crystal & symmetry & system & method & remark & anharmonic fundamental wavenumber (along this mode alone) [cm-1] & anharmonic first-overtone wavenumber [cm-1] & anharmonic fundamental wavenumber (with D in place of H) [cm-1] & anharmonic H/D wavenumber ratio & anharmonic change of the wavenumber (from the harmonic one) [%] \\
\hline
wurtzite gallium(III) nitride & P6_3mc, #186 & Cd–H defect pair (Cd_Ga–H_i), charge 0, Cs symmetry, local vibrational mode: the highest of 4, mainly a stretch of N-H & DFT (r2SCAN) & - & 3147 & 6126 & 2328 & 1.352 & -4.9 \\
α-quartz silicon dioxide & - & vacancy–H defect pair (Vac_O–H_i), charge -1, C1 symmetry, local vibrational mode: the highest of 2, mainly a stretch of Si-H & DFT (r2SCAN) & the neighbours' giving way would lower it by roughly 1% & 1929 & 3812 & 1395 & 1.382 & -2.6 \\